First-principles data

compound, case, method, remark, result
a Si vacancy near the interface of Si2N2O on Si(001), "9.0 Å into the Si from interface 2, at a site bonded to 4 Si", TASK, one site in one model; the defect moves or rebonds away from this site; a broken-symmetry spin state; the same calculation in HSE06 missed its lab check, effective correlation energy U (charge -1) 0.39 eV
interstitial O near the interface of amorphous Al2O3 on amorphous SiO2, "3.4 Å into the amorphous Al2O3 from interface 1, bonded to 1 O + 1 Si at charge +1, bonded to 2 Si at charge -2", HISS, one site in one model; includes a wider rearrangement of the stack; the defect moves or rebonds away from this site; not converged with the cell's size; an unsure charge correction; its depth differs with its charge; the same calculation in HSE06 missed its lab check, effective correlation energy U (charge -1) -2.67 eV
near-interface hydrogen interstitial in a-SiO2/ML-MoS2, "z = 7.7 Å into a-SiO2 (z = 0 at interface 2), nearest bonded atoms 1 O at q = +1 and 1 Si at q = -1", TASK, one site in one model; the same calculation in HSE06 missed its lab check, effective correlation energy U (charge 0) -1.06 eV
an As vacancy near the interface of Al2O3 on In-terminated InAs(001), "2.0 Å into the InAs from interface 1, the upper cation-terminated (001) face of InAs against Al2O3, at a site bonded to 4 In", DFT-HSE06, one site in one model; includes a wider rearrangement of the stack; the defect moves or rebonds away from this site; not converged with the cell's size; this method missed its lab check, effective correlation energy U (charge -2) -0.74 eV
O interstitial defect near the Al2SiO5–GaN(0001) interface, "5.4 Å into the GaN from interface 2, the N face, (000-1), of GaN against Al2SiO5, bonded to 4 Ga at charge +2, bonded to 3 Ga at charge -2", TASK, one site in one model; includes a wider rearrangement of the stack; the defect moves or rebonds away from this site; the same calculation in HSE06 missed its lab check, effective correlation energy U (charge +1) 0.00 eV; effective correlation energy U (charge 0) 1.73 eV
an O vacancy near the interface of HfO2 on GaN(0001), "0.8 Å into the amorphous HfO2 from interface 1, the Ga face, (0001), of GaN against HfO2, at a site bonded to 1 Ga + 2 Hf", DFT-r2SCAN, one site in one model; includes a wider rearrangement of the stack; not converged with the cell's size; the same calculation in HSE06 missed its lab check, effective correlation energy U (charge 0) 2.16 eV
interstitial carbon near the 4H-SiC(11-20)/SiO2 interface, "0.7 Å into the amorphous SiO2 from interface 2, bonded to 1 C + 1 O at charge +2, bonded to 1 C + 1 O + 1 Si at charge -2", DFT-HSE06, one site in one model; this method missed its lab check, effective correlation energy U (charge +1) -1.38 eV; effective correlation energy U (charge 0) 2.77 eV; effective correlation energy U (charge -1) 1.01 eV
self-trapped holes (a peroxide at charge +2) in amorphous InGaZnO4 (cooled at 3 K/ps), "on atoms within a few Å of an O site at the top of the valence band, originally bonded to Ga at 1.86 Å, Zn at 2.01 Å, Ga at 2.08 Å, Zn at 2.16 Å", DD-PBE0, "a learned potential made the glass; not checked against measurements, and a related check on crystals missed; a single hole may be bound too weakly; one site in one model; includes a lasting rearrangement of the glass", effective correlation energy U -0.72 eV